DFT results

At the the study of a defect in HSE06 (in r2SCAN+rVV10's lattice) level, a Cu interstitial (Cu_i) in BiInTe3 in No. 11 shows a depth of the deepest CTL from the closest band edge (HSE06 hybrid functional) of 0.03 eV.
At the a hydrogen-like model (on r2SCAN+rVV10's band mass) level, Hf on Sb's site in GeSb2Te4 in R3m (remark: a hydrogen-like estimate) shows a depth of the deepest CTL from the closest band edge (HSE06 hybrid functional) of 0.00 eV and an ionisation energy of the Hf donor (E_CBM − ED) from HSE06 of 0.00 eV.
At the a hydrogen-like model (on r2SCAN's band mass) level, substitutional As (AsSi) in Si (remark: a hydrogen-like estimate) shows a depth of the deepest CTL from the closest band edge (HSE06 hybrid functional) of 0.03 eV and an ionisation energy of the As donor (E_CBM − ED) from HSE06 of 0.03 eV.
According to the study of a defect in HSE06 (with r2SCAN+rVV10's lattice and size correction), the Mo self-interstitial (Mo_i) in ZrMo2O8 in No. 12 has a depth of the deepest CTL from the closest band edge (HSE06 hybrid functional) of 2.16 eV.